First-principles data

compound, case, theory, ΔE_ads of undissociated CO (relaxed and computed with an ML potential) [eV]
full-Heusler Ni2MnSn, (1 1 0) face, PET-MAD, -2.60